YTh₃ (space group Pm-3m) was studied in r2SCAN+D3(BJ), where its mean atomic volume equals 31.8 Å^3/atom. Ga3Al2P2As3 (space group Cm) was studied in PET-OMAD-S (machine-learned potential), where its mean atomic volume equals 21.7 Å^3/atom. ordered Sc₀.₅In₀.₅N (space group P4/mmm) was studied in DFT (PBEsol), where its mean atomic volume equals 11.9 Å^3/atom. SnGeO4 (space group Pmn21) was studied in DFT (PBE), where its mean atomic volume equals 11.5 Å^3/atom.